First-principles data

Q: What does HSE06 give for VOF (P21/c)?
A: The sizes of the largest moments within atomic spheres (V) is 1.57 μB.

Q: What does HSE06 give for Cr5O8 (chromium oxide) (C2/m)?
A: The sizes of the largest moments within atomic spheres (Cr) is 2.29 μB and the sizes of the largest moments within atomic spheres (O) is 0.15 μB.